Calculated properties

Q: What does RPBE give for W substituting for Cu at the Σ5 (310)[001] symmetric tilt grain boundary in fcc Cu (one W atom per 0.20 nm² of boundary, pulled along its normal at 0 K with the lateral lattice held, 40-site bicrystal 3.6 Å across at its narrowest with boundaries 12 Å apart) (remark: not checked against measurements)?
A: The change in the ideal tensile strength from the clean boundary's is 29.8 %.